Simulation summary

1. orthorhombic Cs₂AgAu [Cmcm]: r2SCAN partial charge on gold from Bader analysis -0.96 e
2. orthorhombic Na₂AuBi [Cmcm]: r2SCAN partial charge on gold from Bader analysis -0.71 e
3. orthorhombic Rb₂AuBi [Cmcm]: r2SCAN partial charge on gold from Bader analysis -0.72 e
4. orthorhombic Ca₂AuIn [Cmcm]: r2SCAN partial charge on gold from Bader analysis -1.17 e